Calculated properties

LAK on r2SCAN geometries gives an O atom (bonded to 1 In and 2 Ga; 2.97 Å from the defect) at an O vacancy holding two H (charge +2; as one H on metal and a hydroxyl; the missing O was bonded to 3 Ga; nearest metals Ga at 2.0 Å, Ga at 2.2 Å, Ga at 2.6 Å, Ga at 3.2 Å and Ga at 3.4 Å) in amorphous indium-gallium oxide (1:5 In:Ga) (remark: such values missed their lab check; a learned potential made the glass; the sign means little, as η is near 1) an oxygen-17 quadrupolar coupling C_Q of 4.06 MHz. HSE06 on r2SCAN geometries gives an O atom (bonded to 2 In, 1 Ga and 1 Zn; 2.23 Å from the defect) at an O vacancy holding two H (charge +2; as one H on metal and a hydroxyl; the missing O was bonded to 2 In and 2 Ga; nearest metals Ga at 1.8 Å, Ga at 2.2 Å, In at 2.4 Å, In at 2.5 Å and Zn at 3.5 Å) in In-Ga-Zn oxide (amorphous, 4:2:3 metal atomic ratio) (remark: such values missed their lab check; a learned potential made the glass; the sign means little, as η is near 1) an oxygen-17 quadrupolar coupling C_Q of -3.07 MHz. r2SCAN meta-GGA gives an O atom (bonded to 3 In and 1 Ga; 3.75 Å from the defect) at interstitial H (charge +1; as a hydroxyl; nearest metals In at 2.6 Å, In at 2.6 Å, In at 3.0 Å, In at 3.1 Å and In at 3.2 Å) in In-Ga-Zn oxide (amorphous, 10:1:1 metal atomic ratio) (remark: such values missed their lab check; a learned potential made the glass; includes a lasting rearrangement of the glass) an oxygen-17 quadrupolar coupling C_Q of 1.75 MHz and an asymmetry parameter of the nuclear quadrupole interaction of 0.34. r2SCAN meta-GGA gives an O atom (bonded to 1 In, 1 Ga and 2 Zn at 1.94 to 2.22 Å) in amorphous InGaZnO4 of low density (5.24 g/cm³) (defect-free, quenched sample 1) (remark: such values missed their lab check; a learned potential made the glass; the sign means little, as η is near 1) an oxygen-17 quadrupolar coupling C_Q of 2.59 MHz and an asymmetry parameter of the nuclear quadrupole interaction of 0.90. r2SCAN meta-GGA predicts that an O atom (bonded to 3 In and 1 Ga at 1.99 to 2.44 Å) in In-Ga-Zn oxide (amorphous, 2:1:1 metal atomic ratio) (defect-free, quenched sample 3) (remark: such values missed their lab check; a learned potential made the glass) has an oxygen-17 quadrupolar coupling C_Q of -2.54 MHz and an asymmetry parameter of the nuclear quadrupole interaction of 0.72. r2SCAN meta-GGA predicts that an O atom (bonded to 3 In and 1 Zn at 1.92 to 2.23 Å) in amorphous In-Zn oxide (In:Zn = 2:1) (defect-free, quenched sample 2) (remark: such values missed their lab check; a learned potential made the glass) has an oxygen-17 quadrupolar coupling C_Q of -1.96 MHz and an asymmetry parameter of the nuclear quadrupole interaction of 0.54. HSE06 on r2SCAN geometries gives an O atom (bonded to 3 Ga; 2.77 Å from the defect) at an O vacancy (charge 0; the missing O was bonded to 3 Ga; nearest metals Ga at 1.4 Å, Ga at 1.6 Å, Ga at 2.1 Å, Ga at 3.0 Å and Ga at 3.4 Å) in amorphous Ga2O3 (remark: such values missed their lab check; a learned potential made the glass) an oxygen-17 quadrupolar coupling C_Q of 6.80 MHz. HSE06 on r2SCAN geometries gives an O atom (bonded to 2 In and 2 Zn at 2.00 to 2.21 Å) in In-Ga-Zn oxide (amorphous, 3:1:2 metal atomic ratio) (defect-free, quenched sample 5) (remark: such values missed their lab check; a learned potential made the glass) an oxygen-17 quadrupolar coupling C_Q of 2.58 MHz.